Computed values

[AM05] SrCdZn₂In (space group Imm2, #44): energy of formation = -0.17 eV per atom